Calculated properties

Compound & Symmetry & Theory & Theoretical band gap with spin-orbit coupling [eV] \\
\hline
Ca$_3$HfPt$_4$ & P4/mmm & r²SCAN & 0.00 \\
Pd$_3$Au$_4$Bi & Immm & r²SCAN & 0.00 \\
Sc$_4$GeTe$_2$Se & P2/m & HSE & 0.00 \\
Zr$_2$Pd$_9$Bi & P4/mmm & r²SCAN & 0.00 \\
BaAuIn2Sn & Imm2 & r²SCAN & 0.00 \\
Ta$_4$Nb$_2$Fe$_7$ & R-3m & r²SCAN & 0.00 \\
Hf$_2$NbMn$_8$Al & P3m1 & r²SCAN & 0.00 \\
La$_6$Au$_2$O & P2$_1$/c & r²SCAN & 0.00 \\
Sc$_2$Mg$_2$Hf$_3$ & Cmmm & r²SCAN & 0.00 \\
NbWMoCr & F-43m & r²SCAN & 0.00 \\
YSc$_2$In$_3$Te$_6$ & C2/m & r²SCAN+rVV10 & 0.00 \\
Ta$_4$Nb$_2$Ga$_3$C$_3$ & C2/c & r²SCAN & 0.00 \\